With r²SCAN, we obtain for a free-standing [100] NW (diameter 0.45 nm) of copper (Cu) (space group Fm-3m) (5-atom repeat unit) (remark: not checked against measurements) an excess energy with respect to bulk at 0 K of 1.315 eV per atom and a surface excess energy based on nominal area at 0 K of 2.08 J m⁻².

With CCSD(T)//ωB97X-D3(BJ), we obtain for dissociative electron attachment to gas-phase MgF(NH₂) yielding Mg(NH₂)⁻ + F (remark: not checked against measurements) a thermodynamic energy threshold E_thr at 0 K of 5.06 eV.